DFT results

compound, symmetry, system, theory, remark, substitution energy [eV]
TaNbMoP3, P3m1, "Hf_Ta center, 1 in 4", DFT-PBEsol, -, -0.4
LaY2Ga6, P-31m, "Al substituting for Ga, 1 in 18", DFT-PBEsol, -, 0.4
PdNiGe, P4/nmm, "Pb_Pd center, 1 in 8", MS-B86bl, doubtful: it includes the strain energy of another functional's geometry, 3.6
MgZnSn2As4, I-4, "Si_As center, 1 in 16", DFT (r2SCAN), -, 1.8